Computed values

[optB88-vdW] ordered WSe1.5Te0.5 (space group Pmm2, #25), neutral W vacancy (site 4 of 4), 24-atom host supercell, chemical potentials taken from the elemental phases (remark: doubtful: it includes the strain energy of another functional's geometry): formation energy = 3.17 eV
[r2SCAN] Sn4PdPt (space group P4/mmm, #123), neutral Sn vacancy, 24-atom host supercell, chemical potentials taken from the elemental phases: formation energy = 0.77 eV
[PET-OMAD-S (machine-learned potential)] Ag3CuIn8 (space group P422), neutral In vacancy, 24-atom cell, from the pure elements: formation energy = 0.69 eV
[r2SCAN] YMg6Ca2 (space group P6/mmm, #191), neutral Mg vacancy, 27-atom host supercell, chemical potentials taken from the elemental phases: formation energy = 1.19 eV
[r2SCAN] ZnCu2Zr (space group Fm-3m, #225), neutral Cu vacancy, 32-atom host supercell, chemical potentials taken from the elemental phases: formation energy = 0.86 eV
[LDA] kesterite-type CZTS, neutral Cu vacancy (site 2 of 2), 32-atom host supercell, chemical potentials taken from the elemental phases (remark: doubtful: it includes the strain energy of another functional's geometry): formation energy = 1.09 eV
[MACE-MPA-0 (machine-learned potential)] RuLa2SrO6 (space group R-3, #148), neutral La vacancy, 30-atom host supercell, chemical potentials taken from the elemental phases: formation energy = 6.56 eV
[PBEsol] Cu2MgSbS4 (space group I-42m, #121), neutral Sb-on-Mg antisite defect, 32-atom host supercell, chemical potentials taken from the elemental phases: formation energy = 3.23 eV
[PBEsol] Ba2Zn4Ga3Ge (space group C222), neutral Ge-on-Ga antisite (5-fold site), 30-atom cell, from the pure elements: formation energy = -0.38 eV
[vdW-DF3-opt1] Zn8NbZr2Hf (space group Cm, #8), neutral Zr vacancy (next to 1 Nb, 12 Zn and 3 Zr), 36-atom host supercell, chemical potentials taken from the elemental phases (remark: doubtful: it includes the strain energy of another functional's geometry): formation energy = 2.09 eV
[SCAN+rVV10] NaK3P2O6F2 (space group P-3m1, #164), neutral P self-interstitial, 42-atom host supercell, chemical potentials taken from the elemental phases (remark: doubtful: it includes the strain energy of another functional's geometry): formation energy = 3.98 eV
[PBEsol] ordered Sn0.125Ge0.875 (space group Imm2, #44), neutral Ge vacancy (site 5 of 7), 32-atom supercell, Ge-rich conditions: formation energy = 1.63 eV
[SevenNet-0+D3(BJ) (machine-learned potential)] AsSeCl, neutral Se-on-Cl antisite defect in a sheet, 36-atom host supercell, chemical potentials taken from the elemental phases (remark: doubtful: it relaxed to a cell whose proportions differ from the given one's by over 8%): formation energy = 0.82 eV
[r²SCAN+rVV10] Sn2GeSi3N8 (space group R3m, #160), neutral Si vacancy, 28-atom host supercell, chemical potentials taken from the elemental phases: formation energy = 9.41 eV
[PBEsol] CrZnScO4 (space group Imma, #74), neutral Zn-on-Sc antisite defect, 28-atom host supercell, chemical potentials taken from the elemental phases: formation energy = 5.65 eV
[PET-OMat-S (machine-learned potential)] FeCo3Al2 (space group P4/mmm), neutral Al-on-Fe antisite, 24-atom cell, from the pure elements: formation energy = -1.10 eV
[rev-vdW-DF2] PtSeTe (space group P-3m1, #164), neutral Te-on-Se antisite defect, 24-atom host supercell, chemical potentials taken from the elemental phases: formation energy = -0.05 eV
[r²SCAN+D3(BJ)] Mo2HfN3 (space group P6_322, #182), neutral O at an interstitial site, 36-atom host supercell, chemical potentials taken from the elemental phases: formation energy = 2.34 eV
[HSE06] TiPd5Si (space group P4/mmm), neutral Pd-on-Si antisite, 28-atom cell, from the pure elements (remark: doubtful: it includes the strain energy of another functional's geometry): formation energy = 3.09 eV
[MS1] Al3Ga3P4As2 (space group Pm, #6), neutral Al self-interstitial, 24-atom host supercell, chemical potentials taken from the elemental phases (remark: doubtful: it includes the strain energy of another functional's geometry): formation energy = 3.21 eV
[SOGGA] TiHf2Te6, neutral Hf vacancy in a sheet, 27-atom host supercell, chemical potentials taken from the elemental phases (remark: doubtful: it includes the strain energy of another functional's geometry): formation energy = 4.63 eV
[r2SCAN] Pt7Sb (space group Fm-3m, #225), neutral Pt-on-Sb antisite defect, 32-atom supercell, Pt-rich conditions: formation energy = 0.29 eV
[HSE06] Nb2VWC3 (space group R3m), neutral Nb interstitial, 28-atom cell, from the pure elements (remark: doubtful: it includes the strain energy of another functional's geometry): formation energy = 3.71 eV
[r2SCAN] Co2Rh7 (space group P-31m, #162), neutral Rh vacancy (next to 2 Co and 10 Rh), 27-atom supercell, Rh-rich conditions (remark: not the ground state): formation energy = 1.90 eV